With optB88-vdW, we obtain for the (001) facet of La2N2Pt [I4/mmm] (12.6 Å thick film) (remark: doubtful: it includes the strain energy of another functional's geometry) a surface energy of 1.55 J/m^2. Calculations on the (110) surface of La4Ir2Rh [C2/m] (12.2 Å film) with HSE06 hybrid DFT (remark: doubtful: it includes the strain energy of another functional's geometry) yield a surface energy of 0.99 J/m^2. Calculations on the (11-20) facet of GePtZr [P6_3mc] (8.6 Å thick film) with GGA-PBEsol yield a surface energy of 2.01 J/m^2. Calculations on the (101) surface of Nb8Au [I4/mmm] (12.7 Å film) with r2SCAN meta-GGA yield a surface energy of 2.48 J/m^2. With MACE-MPA-0 (machine-learned potential), we obtain for the (100) surface of Ba2ZnBi2 [Cmc21] (4.9 Å film) a surface energy of 0.43 J/m^2. With GGA-PBEsol, we obtain for the (100) facet of MgO2Zn [Pmma] (19.1 Å thick film) a surface energy of 0.88 J/m^2. With PET-OMat-S (machine-learned potential), we obtain for the (110) facet of CuNb5 [P4/mmm] (9.3 Å thick film) a surface energy of 2.06 J/m^2. Calculations on the (11-20) facet of GaMg [P-6m2] (4.7 Å thick film) with HSE06 hybrid DFT (remark: doubtful: it includes the strain energy of another functional's geometry) yield a surface energy of 0.66 J/m^2. With MACE-MPA-0 (machine-learned potential), we obtain for the (100) surface of Fe4Pt4Ni [I4/mmm] (12.1 Å film) a surface energy of 2.19 J/m^2. With HSE06 hybrid DFT, we obtain for the (010) facet of AlN2Y [Pna2_1] (7.0 Å thick film) a surface energy of 1.50 J/m^2. Measurements on SiO2 (phase not stated) find a mean surface energy of 0.287 J/m² (surface free energy in vacuo). With BKS (force field), we obtain for the (001) facet of α-cristobalite silica (12.3 Å thick film) a surface energy of 3.12 J/m^2. Calculations on the (001) facet of GaPt2Si [P2_1/m] (18.7 Å thick film) with PET-MAD-S 1.6 (machine-learned potential) yield a surface energy of 1.29 J/m^2. With r2SCAN meta-GGA, we obtain for the (110) facet of Al4Co3Cu [P2/m] (9.2 Å thick film) a surface energy of 1.99 J/m^2. With HSE06 hybrid DFT, we obtain for the (110) facet of MgTe2Zn [I-42d] (15.5 Å thick film) a surface energy of 0.31 J/m^2. Calculations on the (10-10) facet of AsBi2Te [R-3m] (7.8 Å thick film) with HISS (remark: doubtful: it includes the strain energy of another functional's geometry) yield a surface energy of 0.27 J/m^2. Calculations on the (110) surface of Ru2AuAl3 [P4/mmm] (6.5 Å film) with r²SCAN+SOC (remark: doubtful: it includes the strain energy of another functional's geometry) yield a surface energy of 1.87 J/m^2. With DFT-LDA, we obtain for the (100) facet of CaGa3Mg [I-4m2] (8.5 Å thick film) (remark: doubtful: it includes the strain energy of another functional's geometry) a surface energy of 1.00 J/m^2. Calculations on the (11-20) facet of AgCl6CsSn [P312] (10.2 Å thick film) with DFT-LDA (remark: doubtful: it includes the strain energy of another functional's geometry) yield a surface energy of 0.32 J/m^2. Calculations on the (100) facet of PdSi2Ti2 [P4/mbm] (9.3 Å thick film) with r2SCAN meta-GGA yield a surface energy of 2.17 J/m^2. With DFT-LDA, we obtain for the (100) facet of Cu3HfTi [P4/nmm] (9.5 Å thick film) (remark: doubtful: it includes the strain energy of another functional's geometry) a surface energy of 2.71 J/m^2. With SCAN+rVV10, we obtain for the (10-10) surface of SrPt3Si2 [P63/mmc] (7.2 Å film) (remark: doubtful: it includes the strain energy of another functional's geometry) a surface energy of 1.78 J/m^2. With optB88-vdW, we obtain for the (10-10) facet of AgBi2Pt [P-3m1] (3.8 Å thick film) (remark: doubtful: it includes the strain energy of another functional's geometry) a surface energy of 0.55 J/m^2. Calculations on the (100) surface of Co2Pt5Ni3 [C2/m] (8.1 Å film) with EAM (force field) yield a surface energy of 2.72 J/m^2. With DFT-LDA, we obtain for the (100) facet of UBi2 (uranium dibismuthide) [P4/nmm] (8.8 Å thick film) (remark: not the ground state; doubtful: it includes the strain energy of another functional's geometry) a surface energy of 1.03 J/m^2.